| Formula | System | Theory | Remark | Result |
|---|---|---|---|---|
| vacuum-separated HfO2 (101) slab containing 8 cation planes and constructed from the non-centrosymmetric orthorhombic structure (space group Pca2_1) | polar c axis, in-plane lattice parameters relaxed, as-cut surface areas, clean surfaces, faces labeled by the as-cut polarization | r2SCAN+rVV10 | not checked against measurements; the film left that phase as it relaxed, and what it became depends on the search | surface excess energy per unit area relative to the parent crystal, averaged over both sides 1.527 J/m^2; excess energy over the monoclinic bulk crystal (space group P21/c) 478.3 meV per cation; difference in vacuum energy level, positively poled face minus negatively poled face -0.01 eV |
| vacuum-separated Hf0.5Zr0.5O2 (011) slab containing 8 cation planes and constructed from the non-centrosymmetric orthorhombic structure (space group Pca2_1) | P ∥ c, alternating Hf/Zr planes, 5 H2O(ads)/37 Å² on each face | one-shot HSE06 on r2SCAN+rVV10 orbitals and geometries | not checked against measurements; includes the effect of the field from its faces' net charge | slab energy in excess of the bulk crystal and free H2O at 0 K, divided by the total area of both surfaces -0.425 J/m^2; energy measured from the monoclinic (P21/c) bulk and a reservoir of free H2O at 0 K -58.2 meV per cation |
| t-ZrO2 (001) slab in vacuum (P42/nmc, 6 cation layers) | planes indexed using lattice constants 3.6, 3.6, 5.2 Å, after adsorption of 1 HF on each face of the 26 Å² cell | r2SCAN on r2SCAN+rVV10 geometries | not checked against measurements; the film left that phase as it relaxed, and what it became depends on the search | slab energy in excess of the bulk crystal and free HF at 0 K, divided by the total area of both surfaces -0.057 J/m^2; energy measured from the monoclinic (P21/c) bulk and a reservoir of free HF at 0 K 64.4 meV per cation; [E(slab + n HF) − E(bare slab) − n E(HF)]/n -2.326 eV |